{"formula": "Cs2PtHgCd", "sg": "Immm", "xc": "r2SCAN meta-GGA", "resistivity at 300 K [μΩ cm]": 23.0}